* clean, 2×1-reconstructed (001) face of silicon, band of the symmetric Si-H stretch of SiH2 bonded to Si (one mode per cell) at the reacting site after the step Si2H6(g) → Si2H5* + H* (at the two atoms of one dimer (bare Si and bare Si)), 2.4 nm² cell: PBEsol (remark: not checked against measurements; the product may have lower forms; rough, from few k-points) per-cell infrared absorption intensity summed over x and y in the surface plane 8.5 km/mol